InGaZnO<sub>4</sub> in the amorphous state, In atom (bonded to 6 O; to 5 O without the defect; 2.56 Å from the defect) at interstitial H (charge -1; as a hydroxyl; nearest metals Ga at 2.5 Å, In at 2.6 Å, Zn at 2.8 Å, Zn at 2.9 Å and In at 3.1 Å) | LAK on r2SCAN geometries (remark: such values missed their lab check, which had only other elements; a learned potential made the glass; it may ionize in a larger cell; metals trap two of the electrons, and in HSE06 such forms are almost never as stable as charge +1; the sign means little, as η is near 1) | C_Q (e²qQ/h) of ¹¹⁵In -69 MHz